{"compound": "clean Si(001)-2×1, strained by −3.0% in its plane", "system": "reaction SiH2Cl2(g) → SiH2Cl* + Cl* (dissociative adsorption; the two halves go to the two atoms of one dimer) at whichever two nearby dimer atoms give the lowest path (bare Si and bare Si), 2.22 nm² cell", "method": "HSE06-D3(BJ)//r²SCAN+rVV10", "remark": "not checked against measurements", "ΔE_ads before reaction (negative if bound) [eV]": -0.62, "product energy referenced to the separated reactants [eV]": -2.48}
{"compound": "NH2-terminated α-cristobalite SiO2(101) (4.9 groups per nm²)", "system": "reaction N-H* + ZrCl4 → N-ZrCl3* + HCl (first ligand exchange), slab area 1.63 nm² per cell", "method": "HSE06-D3(BJ)//r²SCAN+rVV10", "remark": "not checked against measurements; the surface is metastable, as it has a lower form", "pre-reaction adsorption energy (negative = energetically favorable) [eV]": -1.80, "reaction energy after byproduct desorption, relative to the separated reactants [eV]": -0.41, "reaction energy ΔEr before product desorption, referenced to the separated reactants [eV]": -0.73, "volatile by-product desorption energy [eV]": 0.32}
{"compound": "hydrogen-covered Si0.5Ge0.5 (001) surface with 2×1 periodicity, apart from the reaction site", "system": "reaction SiHCl3(g) → SiHCl2* + Cl* (dissociative adsorption) at the two atoms of one dimer (bare Si and bare Si), periodic surface cell, 2.46 nm²", "method": "RPBE//r²SCAN+rVV10", "remark": "not checked against measurements; one random arrangement of the alloy", "ΔE_ads before reaction (negative if bound) [eV]": 0.28, "product energy referenced to the separated reactants [eV]": -1.46}